{"compound": "clean AlAs(001)-c(4×4)β", "system": "reaction Si2H6(g) → SiH3* + SiH3* (dissociative adsorption) at the two atoms of one dimer (bare As and bare As), the dimer is the middle one of its block, 1.28 nm² cell", "method": "r2SCAN+rVV10", "remark": "other bonds change too", "length of the new Si-As bond in the product (shorter of two) [Å]": 2.37, "length of the new Si-As bond in the product (longer of two) [Å]": 2.43}